Simulation summary

formula & space group & case & functional & maximum atomic displacement in the host lattice [Å] \\
\hline
Ni & Fm3̄m, cubic & Niᵢ⁰ center, supercell size: 27 atoms & DFT-LDA & 0.322 \\